With r2SCAN meta-GGA, we obtain for the (001) facet of Mn-Pd compound MnPd₁₀ (C2/m) (17.7-Å-thick slab) (remark: doubtful) a WF of 4.7 eV. With r2SCAN meta-GGA, we obtain for the Co-Ag-Al compound Co₂AgAl₃ (P4/mmm) a bulk modulus K of 148 GPa. Calculations on the (001) surface of Li4SeO5 (C2/c) (15.5 Å film) with HSE06 hybrid DFT yield an electron affinity (EA) of 1.8 eV. With DFT (PBEsol), we obtain for a neutral Hf-on-Si antisite (site 1 of 8) in Hf2TiNbSi8 (Pm) (24-atom cell) a density of states within about 0.4 eV of the Fermi energy of 0.380 states/eV per atom. Calculations on Bi4MoWO12 (Cm) with SG4 (remark: doubtful: it includes the strain energy of another functional's geometry) yield a formation energy referenced to the C2/m phases of Bi₂WO₆ and Bi₂MoO₆ of -0.323 meV atom⁻¹. With MACE-MPA-0 (machine-learned potential), we obtain for the Ni-Pt-Pd-Tl compound NiPt₃Pd₈Tl₄ (I4/mmm) a bulk modulus K of 129 GPa. Calculations on a neutral vacancy on the Hf sublattice (v(Hf)) in vanadium hafnium tantalum carbide VHfTaC₃ (P3m1) (vs. pure elements, 24 atoms/cell) with DFT-LDA (remark: doubtful: it includes the strain energy of another functional's geometry) yield a ΔE_f of 7.3 eV. Calculations on the barium manganese cobalt phosphide BaMnCoP₂ (I4̄m2) with HSE06 hybrid DFT yield a V/N of 18 Å3/atom. Calculations on Ca₅SbP₂ (I4/mcm) with DFT (PBEsol) yield a density of states within about 0.4 eV of the Fermi energy of 0.290 states/eV per atom. Calculations on the Ca-In-Ga-Al compound Ca₂InGa₃Al₄ (P4̄m2) with r2SCAN+D3(BJ) yield a density of states within about 0.4 eV of the Fermi energy of 0.246 states/eV per atom. With LDA+SOC, we obtain for the (100) UPS surface (P4/nmm) (3.7-Å-thick slab) a density of states within about 0.2 eV of the Fermi energy of 1.912 states/eV per atom, a largest local spin magnetic moment μ_spin of 1.965 μB and a maximum magnitude of the site-projected orbital moment of 2.379 μB. Calculations on a neutral Xe interstitial in In2TeSe (P-3m1) (32-atom cell) with HSE06+D3(BJ) yield a theoretical widest DOS gap near the Fermi level E_F of 0.537 eV and a theoretical occupied-unoccupied gap of 0.537 eV. With optPBE-vdW, we obtain for Ni substituting for Al (next to 3 P and 1 Sb) in Ga3AlP3Sb (P3m1) (1 in 6) (remark: doubtful: the moment doesn't fit the electron count, so bands are partly filled on this k-mesh) a total spin magnetic moment of the cell of 1.491 μB and a largest local spin magnetic moment μ_spin of 0.730 μB. Calculations on PdNi5 (P-62m) with r2SCAN meta-GGA yield a magnetic moment of 0.7 μB per atom. With HSE06 hybrid DFT, we obtain for a neutral vacancy on the Ga sublattice (VGa) in zinc gallium tin nitride ZnGa₂SnN₄ (Pmm2) (32-atom host supercell) a theoretical occupied-unoccupied gap of 0.616 eV, a total spin magnetic moment of the cell of 3 μB and a largest local spin magnetic moment μ_spin of 0.696 μB. With r2SCAN meta-GGA, we obtain for the (11-20) surface of RuTlF6 (R-3m) (3.9 Å film) a specific surface energy of 0.1 J m-2. Calculations on the (112̄0) facet of hafnium nitride Hf₃N (P6₃22) (11.0-Å-thick slab) with DFT (PBEsol) yield a density of states within about 0.2 eV of the Fermi energy of 0.937 states/eV per atom. Calculations on the (010) facet of W-Mo compound WMo (Cmme) (4.5-Å-thick slab) with r2SCAN meta-GGA yield a mean nearest-neighbour (NN) spacing of 2.586 Å, a film thickness t from the outermost nuclear positions of 2.097 Å and a minimum atomic pair distance r_min of 2.545 Å. With r2SCAN+D3(BJ), we obtain for a 2D form of Hf₂Pt₂S₃Se₅ (Cm) (1L nanosheet) a theoretical smallest direct gap of 1.011 eV. With DFT (PBEsol), we obtain for a neutral O vacancy (next to 3 Mo) in Ni2Mo3O8 (P63mc) (26-atom cell, from the pure elements) a ΔE_f of 4.7 eV. Calculations on the (100) Sr₂Cu₂ZnO₂Se₂ surface (I4/mmm) (6.0-Å-thick slab) with DFT-LDA (remark: doubtful: it includes the strain energy of another functional's geometry) yield a specific surface energy of 1.2 J m-2. With r2SCAN+D3(BJ)-ATM+SOC, we obtain for the vanadium iridium carbide V₂IrC (R3m) (remark: doubtful: it includes the strain energy of another functional's geometry) a formation energy of -0.6 eV per atom. With PBEsol+DMFT, we obtain for a Ti substitutional on Mn (TiMn) (site 2 of 4) in Mn₄PAs₃ (Pm) (substitution level 1/16) a maximum PM-phase persistent d-shell moment of 1.832 μB and a maximum equal-time d-shell moment of 2.515 μB. With r2SCAN meta-GGA, we obtain for an Ag substitutional on Ni (AgNi) in hexagonal Ni₃In (Ag doping level: 16.7%) (remark: doubtful) a density of states within about 0.4 eV of the Fermi energy of 0.861 states/eV per atom, a spin polarisation in the vicinity of the Fermi level of -16.64 % and a total spin magnetic moment of the cell of 0.446 μB.